compound  case  theory  remark  result
hydrogen interstitial (H_i) in amorphous In-Si oxide with In:Si = 5:1  simulation cell of 155 atoms, sample ID 1, Fermi level at the conduction band bottom, energies vs. ½H2  HSE06 hybrid DFT  a learned potential made the glass; not checked against measurements  defect formation energy at the lowest-energy site, q = +1 -1.22 eV; E_form at the most stable site (q = -1, hydride only for q = -1) 0.57 eV
H_i defect in amorphous In-Ga-Zn oxide, cation ratio In:Ga:Zn = 4:1:1  simulation cell of 174 atoms, sample ID 4, Fermi level at the conduction band bottom, energies vs. ½H2  HISS  a learned potential made the glass; not checked against measurements  minimum formation energy across sites in the -1 charge state (O–H configuration with two electrons trapped nearby) -0.14 eV